- aqueous Si-Ge scission with HF$_{2}$⁻ as the etching species (Si(OH)$_{3}$-GeH$_{3}$ cluster for SiGe), 3 added explicit waters, c(etchant) = 1 mol/L, along the associative path: r²SCAN-D4/SMD//B3LYP-D4 (remark: this method missed its lab check) Gibbs free energy of the second intermediate (bond cleaved, new group on the central atom) relative to the separated reactants at 25 °C -1.1 kJ/mol
- aqueous-phase scission of the gallium–arsenic bond in GaCl$_{2}$(H$_{2}$O)-AsH$_{2}$ (a molecular model for GaAs) by HCl, reactants plus 3 explicit H2O, preformed etchant complex conc. 1 M, incoming group attaches to the metal first: r²SCAN-D4/SMD//B3LYP-D4 (remark: this method missed its lab check; includes the metal's uptake of water; the metal may hold too few waters) Gibbs energy of the 2nd intermediate with respect to the infinitely separated reactants at 25 °C (bond retained, new group other than water coordinated to the metal) 2.1 kJ/mol
- the aqueous cleavage of the Si-N bond of Si(NHSiH3)2F-NHSiH3 (a cluster model of silicon nitride) by acid hydrolysis with H3O⁺, 3 further explicit waters, etchant at 1 mol/L, associative path: r²SCAN-D4/SMD//B3LYP-D4 (remark: this method missed its lab check) relative free energy at 25 °C of the adduct formed as the second intermediate, with the sum of the isolated reactants set to zero 23.6 kJ/mol, ΔG(separated reactants → adduct IM3) at 25 °C 23.6 kJ/mol, Gibbs free energy change from the separated reactants to the fourth intermediate (an adduct) at 25 °C 7.8 kJ/mol
- the aqueous cleavage of the Si-N bond of Si(NHSiH3)(NH2)2-NH2 (a cluster model of silicon nitride) by H3PO4, 3 further explicit waters, etchant at 1 mol/L, associative path: LC-ωPBE-D3(BJ)/SMD//B3LYP-D4 (remark: this method missed its lab check) relative free energy at 25 °C of the adduct formed as the second intermediate, with the sum of the isolated reactants set to zero -26.1 kJ/mol